Calculated properties

crystal; system; theory; remark; D(E) averaged from about 0.2 eV below to about 0.2 eV above EF [states/eV per atom]
SnTe2; sheet; PBE+D3; doubtful; 0.458